According to r²SCAN with HSE06's shift, amorphous La0.8Zr0.2O1.6 (remark: a learned potential made the glass) has a computed E_Tauc of 5.00 eV and a n (λ = 633 nm) of 2.093.
At the r²SCAN+rVV10 level, amorphous Sb52Se48 (remark: a learned potential made the glass) shows a density of 5.467 g/cm³, an elastic modulus (E) of 22.9 GPa, an average coordination number Z of 2.63 and a formation energy of -0.114 eV/atom.
According to DFT (r2SCAN), amorphous Zn57In30W13 oxide (remark: a learned potential made the glass) has a static k value of 16.8.